DFT results

[EAM (force field)] intermetallic Fe₃CoPdNi in P4mm (remark: doubtful: it relaxed to a cell whose proportions differ from the given one's by over 8%; without LO-TO splitting): highest-frequency Γ mode without LO–TO splitting = 274 cm-1
[DFT-LDA] niobium platinum sulfide (NbPtS₄) in C2/m, under an applied pressure of 1.5 GPa: DOS within ~0.2 eV of E_F = 0.620 states/eV per atom
[DFT (PBE)] Ga8P7Sb in Cm, +3% uniaxial strain along [010]: a = 26.77 Å, cell length b = 4.061 Å, cell parameter along the c axis = 6.768 Å, crystal density = 4.181 g/cm3, mean nearest-neighbour distance = 2.402 Å, smallest first-neighbour distance of phosphorus = 2.341 Å
[PET-OMAD-S (machine-learned potential)] Sc6YN7 in R-3m (remark: without LO-TO splitting): highest-frequency Γ mode without LO–TO splitting = 650 cm-1
[DFT (PBE)] wurtzite AlP in P6₃mc: min. optical phonon freq. at Γ (imag. as negative) = 105.2 cm-1, average high-frequency dielectric constant = 8.178; vs lab value: AlP (F-43m): electronic permittivity 7.54
[PBE+U] LiNiSnO4 in Imma: magnetic moment per atom = 0.14 Bohr magnetons per atom
[PBE+D3(BJ)] Al₂S₂Se in P3̄m1: electron effective mass = 0.24 m_0
[r2SCAN meta-GGA] GeN₈Sn₅ in F4̄3m, uniaxial [001] strain of -3% (remark: doubtful): hole effective mass m_h* harmonically averaged over directions = 0.758 m_0
[HSE06 hybrid DFT] Li2TaNbO6 in R3, +2.4% biaxial strain in the (0001) plane: calculated E_g = 4.94 eV
[DFT (PBEsol)] wurtzite GaN in P63mc, -3% biaxial strain in the (11-20) plane: E_strained − E_unstrained = 24.68 meV/atom, avg. in-plane stress (+ = tension) = -11.49 GPa
[DFT (PBE)] lanthanum tantalum oxide (LaTaO₄) in P4̄m2: formation energy = -2.92 eV/atom
[PBE+D3] Ge3Si3N8 in Pm: hole effective mass m_h* harmonically averaged over directions = 1.273 m_0